* rhombohedral GaBAs₂ in R3m, Al atom occupying a Ga lattice site (AlGa), 1 in 7: rev-vdW-DF2 (remark: doubtful: the cell isn't fully relaxed) substitutional energy -0.38 eV
* SnSiC2 in P-4m2: B3LYP computed energy gap 2.56 eV
* B6P5N in P31m: GFN1-xTB (tight binding) bulk modulus K 187 GPa
* Co3Ru in P63/mmc: SevenNet-0 (machine-learned potential) atomic volume 11.5 Å^3/atom
* B3 AlP, (1 1 0) slab, 5.8 Å film: PBEsol+D3 valence band maximum below the vacuum level 5.46 eV
* tetragonal SrAg₂Sn₂ in I4/mmm, (1 0 0) slab, 6.9 Å film: LDA (remark: doubtful) average DOS within approximately ±0.2 eV of the Fermi level 0.485 states/eV per atom
* Al₂Ga₂Te₂SeS, nanosheet: LDA (remark: doubtful) valence band maximum below the vacuum level 5.18 eV
* BaSb2 in C2/m, (010) surface, 5.1 Å film: PBEsol average DOS within approximately ±0.2 eV of the Fermi level 0.657 states/eV per atom
* LiNbO3-type GaFeO₃ in R3c: SCAN (remark: not the ground state; doubtful: it includes the strain energy of another functional's geometry) energy of mixing ΔE_mix (reference states: Fe₂O₃ and Ga₂O₃, both in space group R3̄c) -129.7 meV per atom
* 2H delafossite CuAlO₂: HSE06 computed energy gap 3.45 eV
* Mn2ZnAl in P4/mmm, (110) surface, 7.7 Å film: PBEsol average DOS within approximately ±0.2 eV of the Fermi level 0.842 states/eV per atom, near-EF spin polarization -25.99 %, largest atomic spin magnetic moment 2.916 μ_B
* SiGe in Cm, neutral Ge-on-Si antisite (next to 3 Ge and 1 Si), under -2% of biaxial strain in the (11-20) plane ({110} on the underlying cubic axes), 32-atom cell: PBEsol computed electronic gap between occupied and empty levels 0.000 eV